Calculated properties

CoMgO2 (#11)
functional: Boltzmann equation in the hybrid HSE06
remark: without scattering by spins
lattice thermal conductivity anisotropy ratio κ_max/κ_min at room temperature (BTE, HSE06): 1.53
smallest eigenvalue of κ_lat (HSE06, phonon BTE, T = 300 K): 12.16 W m-1 K-1
Tr(κ_ph)/3 at room temperature at the HSE06 level: 15.23 W m-1 K-1

Ti2GeC MAX phase (P63/mmc), spin-orbit: if heavy
functional: isotropic Eliashberg theory in r2SCAN
isotropic Migdal–Eliashberg critical temperature: 0.2 K
experiment: superconducting temperature = 9.8 K (electrical resistance)

Ca6YMnB6O18 (#2)
functional: r2SCAN+U
density: 3.33 g/cc
energy above the convex hull of competing phases: 37 meV atom⁻¹

In3Se2S2 (#12)
functional: r2SCAN+rVV10
volume: 25 Å³ per atom

ErCsSe2 (#166)
functional: HSE06
remark: 4f levels left out
calculated direct gap E_g^dir: 3.37 eV
calculated E_gap with SO coupling: 2.42 eV

MoGeAs(10-1) slab (#12)
functional: r²SCAN
work function Φ: 4.7 eV

InZnAgSe3 (#8)
functional: r2SCAN's bands fitted to HSE06's (with spin-orbit coupling)
bandgap of the input band structure (HSE06 with SOC): 0.90 eV

Al2BeS4 (#121)
functional: HSE06
calculated direct gap E_g^dir: 4.00 eV

NiCoMg(011) slab (#74)
functional: r²SCAN
work function Φ: 3.4 eV

AlY2Ge2Si(001) slab (#62)
functional: r²SCAN
surface energy per unit area: 1.0 J/m^2

ZrCu8In3 (R3m)
functional: r2SCAN+rVV10
net magnetization: 0.0 μB/atom

hcp Dy
functional: r²SCAN
modulus of elasticity in shear: 29 GPa
E-modulus: 71 GPa
experiment: shear modulus = 25.4 GPa (hcp), Young's modulus = 63 GPa (293 K)

Fe8Ta3Mg (#156)
functional: r²SCAN
density: 10.45 g/cc
energy above the convex hull of competing phases: 41 meV atom⁻¹
cohesive energy: 5.26 eV/atom
DOS at the Fermi level: 0.70 per eV per atom

Lu3Al5O12 (Ia-3d)
functional: r²SCAN
density: 6.72 g/cc
energy above the convex hull of competing phases: -22 meV atom⁻¹
cohesive energy: 6.81 eV/atom
experiment: density = 6.7 g/cm³ (garnet)

double perovskite OsNd2LiO6
functional: r2SCAN+DMFT at 600 K with no U on the anions
photon energy at α = 5 × 10⁴ cm⁻¹ for an insulator in DMFT: 0.9 eV
solar absorptance α_s of the 200 nm insulating film (DMFT): 34 %
DMFT-calculated linear absorption coefficient for 633 nm light: 0.3 per μm
DMFT reflectance at 633 nm: 15 %

CuSe3Br (#53)
functional: strained cells' stresses (r2SCAN+rVV10)
input longitudinal modulus for the AMSET calculation: 43 GPa

CuAlSeS (Cc), (010) surface
functional: r²SCAN
ionization potential: 5.6 eV

SnTb2S5 (#55)
functional: r²SCAN
modulus of elasticity in shear: 49 GPa
E-modulus: 122 GPa

Sc3AlO (Pm-3m)
functional: r²SCAN
modulus of elasticity in shear: 70 GPa
E-modulus: 174 GPa

Zn2HgTe3 (#44)
functional: r2SCAN+rVV10
enthalpy of formation: -0.4 eV/atom

La3As2Cl (#71)
functional: r²SCAN
λ⟨ω²⟩ (r2SCAN, with any SOC correction): 70 meV²
logarithmic average phonon frequency ω_log: 13.4 meV

GaMgAgSe3 (#8)
functional: r2SCAN+rVV10
lowest optical phonon frequency at Γ: 32 cm^-1
frequency of the highest optical mode at the Γ point (LO–TO splitting included): 333 cm^-1

CaLu2O4 (Pnma)
functional: r2SCAN0
calculated band gap E_g: 6.5 eV

HP-Bi2O3(11-20) slab
functional: r2SCAN+rVV10
surface energy per unit area: 0.7 J/m^2

Pt6Si5(100) slab (#11)
functional: r²SCAN
work function Φ: 4.6 eV

Ti2SbP (#194)
functional: r²SCAN
volume: 18 Å³ per atom

AlYS3 (#40)
functional: r²SCAN
volume: 26 Å³ per atom

Ga2Te3 (#9)
functional: r²SCAN
high-frequency dielectric constant ε_∞ (r2SCAN): 9.87

BeCd4Se5 (#82)
functional: r²SCAN
net magnetization: 0.0 μB/atom

KCu8As4 (I4/m)
functional: r²SCAN
density: 6.58 g/cc
energy above the convex hull of competing phases: -20 meV atom⁻¹
cohesive energy: 3.49 eV/atom
DOS at the Fermi level: 0.33 per eV per atom

AlInCu2S4 (#82)
functional: the Bethe-Salpeter equation for an X-ray absorption spectrum (on r2SCAN's bands)
BSE absorption cross-section at the first S K-edge peak: 0.15 Mb

melilite-type CoCa2Si2O7
functional: r2SCAN+U, with HSE06's ε∞
frequency of the highest optical mode at the Γ point (LO–TO splitting included): 1090 cm^-1